DFT results

- ordered Sn0.5Ge0.5Te in C2/m, monoclinic, C2/m configuration: SCAN (remark: doubtful: it includes the strain energy of another functional's geometry) relative energy vs. C2 ordering 4.675 meV atom⁻¹
- Hf2ZrCN2 in C2, Imm2 order: r2SCAN (remark: doubtful: it includes the strain energy of another functional's geometry) relative energy vs. C2 ordering 0.606 meV atom⁻¹
- Nb4AsP3 in P1: AM05 (remark: doubtful: it includes the strain energy of another functional's geometry) relative energy vs. C2 ordering -3.262 meV atom⁻¹
- ScInSi2O7 in C2/m, monoclinic: PBE relative energy vs. C2 ordering -0.748 meV atom⁻¹
- Cd2Sn2AsP3 in Pc, monoclinic: r²SCAN+D3(BJ) (remark: doubtful: it includes the strain energy of another functional's geometry) relative energy vs. C2 ordering 31.16 meV atom⁻¹
- In2Ga2AlSb5 in F222, orthorhombic: r2SCAN relative energy vs. C2 ordering -1.963 meV atom⁻¹
- ordered TiSi0.5Ge1.5 in Pc, monoclinic: revTPSS (remark: doubtful: it includes the strain energy of another functional's geometry) relative energy vs. C2 ordering -3.629 meV atom⁻¹
- ordered Mg0.375Zn0.625O in Amm2, orthorhombic: r2SCAN (remark: doubtful: it includes the strain energy of another functional's geometry) relative energy vs. C2 ordering 2.130 meV atom⁻¹
- Li2TaNbO6 in C2/m, monoclinic: LDA (remark: doubtful: it includes the strain energy of another functional's geometry) relative energy vs. C2 ordering -0.035 meV atom⁻¹